DFT results

Q: What does rev-vdW-DF2 give for the reaction CHC* + O* → C2* + OH* on Mo(111) (remark: this method missed its lab check)?
A: The ETS − EIS, with the reactants adsorbed separately as the initial state is 0.93 eV.

Q: What does optB88-vdW//rev-vdW-DF2 give for the reaction Al(CH3)3F* + RuOF3* → Al(CH3)2F* + RuO(CH3)F3* on Ru(0001) (remark: the same calculation in rev-vdW-DF2 missed its lab check; a bond is so stretched that an adsorbate may be little more than its pieces; a pose with a barely broken bond is lower; the barrier may be far too high, as the path may not begin at the reactant's lowest pose; the path may not begin at the reactant's pose; only an estimate, as no saddle converged; a reactant or product has no intact minimum)?
A: The ETS − EIS, with the reactants adsorbed separately as the initial state is 1.95 eV.